Crystal & Space group & Functional & Result \\
\hline
Fe$_{5}$Pt & Cmmm & DFT-r2SCAN & Fermi-level density of states g(E$_{F}$) in the presence of SOC 0.51 per eV per atom; cohesive energy with SOC 4.83 eV per atom \\
AgTeSe2 & I4/mmm & DFT-r2SCAN & Fermi-level density of states g(E$_{F}$) in the presence of SOC 0.57 per eV per atom \\
Ag$_{2}$IrF$_{8}$ & C2/m & r²SCAN+rVV10 & Fermi-level density of states g(E$_{F}$) in the presence of SOC 0.54 per eV per atom \\
Ta2NiPd9 & P4/mmm & DFT-r2SCAN & Fermi-level density of states g(E$_{F}$) in the presence of SOC 0.31 per eV per atom \\
BaCu2SnGe & P4/nmm & DFT-r2SCAN & Fermi-level density of states g(E$_{F}$) in the presence of SOC 0.48 per eV per atom \\
CoPd$_{4}$Pt$_{4}$ & I4/mmm & DFT-r2SCAN & Fermi-level density of states g(E$_{F}$) in the presence of SOC 1.01 per eV per atom \\
CaIr$_{4}$Sb$_{12}$ & Im$\bar{3}$ & DFT-r2SCAN & Fermi-level density of states g(E$_{F}$) in the presence of SOC 0.24 per eV per atom \\
Sc4PtIn3 & P4/mmm & DFT-r2SCAN & Fermi-level density of states g(E$_{F}$) in the presence of SOC 0.65 per eV per atom \\
NbOsTe4 & Pmn21 & r²SCAN+rVV10 & Fermi-level density of states g(E$_{F}$) in the presence of SOC 0.40 per eV per atom \\
TaRh$_{2}$Au & Pmmn & DFT-r2SCAN & Fermi-level density of states g(E$_{F}$) in the presence of SOC 0.54 per eV per atom \\
Pd$_{2}$Te & Pnma & DFT-r2SCAN & Fermi-level density of states g(E$_{F}$) in the presence of SOC 0.49 per eV per atom \\
NbWMo & P3m1 & DFT-r2SCAN & Fermi-level density of states g(E$_{F}$) in the presence of SOC 0.45 per eV per atom \\
Ti4SnBiN2 & P-6m2 & DFT-r2SCAN & Fermi-level density of states g(E$_{F}$) in the presence of SOC 0.62 per eV per atom \\
Hf$_{3}$Ni$_{2}$Pt$_{2}$As$_{4}$ & Pm & DFT-r2SCAN & Fermi-level density of states g(E$_{F}$) in the presence of SOC 0.24 per eV per atom \\
Hf$_{4}$GaAlC$_{2}$ & P$\bar{6}$m2 & DFT-r2SCAN & Fermi-level density of states g(E$_{F}$) in the presence of SOC 0.27 per eV per atom \\
Sr$_{6}$Sn$_{2}$NSe & Fm$\bar{3}$m & r²SCAN+rVV10 & Fermi-level density of states g(E$_{F}$) in the presence of SOC 0.54 per eV per atom \\
Co$_{3}$InSn$_{5}$ & P6/mmm & DFT-r2SCAN & Fermi-level density of states g(E$_{F}$) in the presence of SOC 0.62 per eV per atom \\
Sr$_{3}$IrC$_{4}$ & C2/m & DFT-r2SCAN & Fermi-level density of states g(E$_{F}$) in the presence of SOC 0.29 per eV per atom \\
VPt9Zn2 & P4/mmm & DFT-r2SCAN & Fermi-level density of states g(E$_{F}$) in the presence of SOC 0.83 per eV per atom; cohesive energy with SOC 4.92 eV per atom \\
HfRh$_{8}$Sb$_{2}$ & Immm & DFT-r2SCAN & Fermi-level density of states g(E$_{F}$) in the presence of SOC 0.69 per eV per atom \\
Rh$_{2}$Pd$_{5}$Pt$_{5}$ & C2/m & DFT-r2SCAN & Fermi-level density of states g(E$_{F}$) in the presence of SOC 1.24 per eV per atom \\
LaY2SnC & P4/mmm & DFT-r2SCAN & Fermi-level density of states g(E$_{F}$) in the presence of SOC 0.47 per eV per atom \\
V2WPt8 & C2/m & DFT-r2SCAN & Fermi-level density of states g(E$_{F}$) in the presence of SOC 0.71 per eV per atom; cohesive energy with SOC 5.69 eV per atom \\
Ti$_{10}$AlSb$_{5}$ & I422 & DFT-r2SCAN & Fermi-level density of states g(E$_{F}$) in the presence of SOC 0.89 per eV per atom \\